Calculated properties

RPBE run on Ga dangling bond back-bonded to three N atoms near the interface of SiO2 on the polar faces of GaN, 0.7 Å into the GaN from interface 1, the Ga face, (0001), of GaN against SiO2, total charge 0, reaction: among the atoms of Ga-H + H2O, a step that breaks Ga-H and O-H and forms Ga-O, Ga-H and H-H (remark: one path at one site in one model; not checked against measurements) finished: E_rel of the initial state (ref. charge-neutral passivated site alone and free H2O) = -0.71 eV, EFS relative to isolated neutral passivated site + H2O(g) = 0.20 eV